Computed values

## CuPt-ordered InAlP2 (R3m), at 0.5 GPa
GFN1-xTB (tight binding) results
mean atomic volume: 23.6 Å³/atom

## Ir4SiGe3 (Pm)
PET-OMat-S (machine-learned potential) results
G_Hill: 73.35 GPa
Young's modulus (Voigt–Reuss–Hill average): 194.0 GPa
Poisson's ratio (Voigt–Reuss–Hill average): 0.323
longitudinal wave speed cL in a polycrystal: 4.566 km s⁻¹
polycrystalline shear wave velocity: 2.336 km s⁻¹
ΘD (elastic): 311.4 K